{"formula": "NiCu3RuCoW2", "sg": "C2/m", "xc": "HSEsol", "remark": "doubtful: the cell and its end members may not have kept one structure", "formation energy referenced to the Fmmm phases of W2Ru2Cu3Ni and W2Co2Cu3Ni [meV/atom]": -97.77}